Ni4TiGeO8 (F-43m); r2SCAN+U; largest atomic moment 1.69 μB; magnetisation 0.00 T; lead of parallel spins over the best other order -2 meV per magnetic atom
vacancy-ordered double perovskite Cs2TcCl6 (Fm-3m); HSE06; theoretical band gap 3.26 eV
Ca4Cd3Pb (I4/mmm); r2SCAN; width of the hyperbolic range of photon energy 0.00 eV; chroma C* 4; lightness L* 79; redness a* 4; yellowness b* -1; least plasma energy over polarisations 3.74 eV
YNi4Ge2 (Pnma); r2SCAN; density 7.96 g/cm³; energy above competing phases 93 meV/atom; cohesive energy 4.80 eV/atom; states at Fermi level 0.55 per eV per atom
Ba5Rh6O18 (Im-3); r2SCAN, from the optical spectrum; plasma energy of the free electrons 0.51 eV
Sc3P (Pnma); r2SCAN+rVV10; ratio of the second-greatest to the greatest of the three principal plasma energies 0.82; share of sunlight that a flat surface absorbs 49 %; transmittance of daylight through a film 10 nm thick 37 %; plasmonic quality −ε1/ε2 at 633 nm 0.07; reflectance at 633 nm 50 %; contrast of the reflectance between polarisations at 633 nm 13 points
Ti4CuO2 (Cmcm); r2SCAN; theoretical band gap 0.00 eV
Ag5Au4Zn2 (P2/m); r2SCAN; net magnetic moment 0.00 μB per atom
ordered Mg0.2Zn0.8Se (Cmc21); r2SCAN; bulk modulus 61 GPa
ordered Mg0.5Hg0.5Se (I-42d); G₀W₀@r2SCAN (with r2SCAN's spin-orbit coupling added); theoretical excess of the least direct gap over the band gap by G0W0 with spin-orbit coupling 0.00 eV
MnPdGe (P-62m); r2SCAN, from the optical spectrum; plasma energy of the free electrons 4.13 eV
Heusler Rh2CuSn; r2SCAN; shear modulus 72 GPa; Young's modulus 194 GPa
Li2CN2 (I4/mmm), temperature: 300, grain: 20; PBEsol; lattice thermal conductivity along c at 300 K by the Boltzmann equation in PBEsol 13.01 W/(m K)
Ca5Au2 (C2/c), (11-1) surface; r2SCAN+rVV10; work function 2.90 eV
Nb7Mo5 (Cmmm); r2SCAN; volume 16.9 Å³ per atom
YPdGa (Pnma); PBEsol; net magnetic moment 0.00 μB per atom
antiperovskite Sr3SbN (Pm-3m); r2SCAN+rVV10; density 4.80 g/cm³; energy above competing phases -104 meV/atom; cohesive energy 3.84 eV/atom
V-phase Nb4Ni4Si7; r2SCAN, from the optical spectrum; plasma energy of the free electrons 2.26 eV
CuS2Br6 (P-1); rev-vdW-DF2; binding energy of chains 244 meV/Å
TiSi2O6 (C2/c); HSE06; net magnetic moment 0.00 μB per atom
YAu2Zn3 (P6/mmm), (21-31) surface; r2SCAN; work function 4.12 eV
CaGa2GeN4 (I-42m); HSE06; volume 12.4 Å³ per atom
TiFe6Al6 (Immm); r2SCAN; width of the hyperbolic range of photon energy 0.00 eV; chroma C* 4; lightness L* 78; redness a* 1; yellowness b* 4; least plasma energy over polarisations 2.18 eV
Cu6MnTaS8 (F-43m); Boltzmann equation in r2SCAN; share of the lattice thermal conductivity that is tunnelling between modes at 300 K by the Boltzmann equation in r2SCAN 2.82 %; mean width of the phonons, as a share of their frequency, in r2SCAN at 300 K 2.7 %
chalcopyrite AgGaSe2 (I-42d); r2SCAN; lattice thermal conductivity in its best direction at 300 K by the Boltzmann equation in r2SCAN 0.85 W/(m K)
SrGdBi (P4/nmm); Meep, on r2SCAN; wire-grid extinction ratio at 193 nm 14.7 dB; wire-grid transmittance at 193 nm 26 %
Co8Ge (I4/mmm); r2SCAN; spin polarisation of the current, negative for the minority spin 69 %; lowest plasma frequency of any direction 4.75 eV; highest plasma frequency of any direction 5.73 eV; resistivity times mean free path 11.0 10⁻¹⁶ Ω m²; resistivity times mean free path, along the best axis 7.4 10⁻¹⁶ Ω m²; resistivity times mean free path, along the worst axis 14.7 10⁻¹⁶ Ω m²
PmMg (Pm-3m); r2SCAN; shear modulus 23 GPa; Young's modulus 58 GPa
NiCu2Zn (P4/mmm); r2SCAN; phonon-limited resistivity at 300 K along the best direction in r2SCAN 3.28 μΩ cm; ratio of the highest to the lowest resistivity by direction in r2SCAN 2.22; phonon-limited resistivity at 77 K by Ziman's formula in r2SCAN 0.59 μΩ cm; rise of the phonon-limited resistivity with temperature at 300 K in r2SCAN 0.365 % per K; Drude lifetime of the electrons at 300 K in r2SCAN 34.3 fs; plasma energy in r2SCAN 5.96 eV
ordered InAs0.875P0.125 (F-43m), (110) surface; r2SCAN+rVV10; surface energy 0.71 J/m²
NaBaBO3 (C2/m); HSE06; theoretical least direct gap 5.56 eV
Zr4AuIn3 (P4/mmm); r2SCAN; formation energy -0.45 eV per atom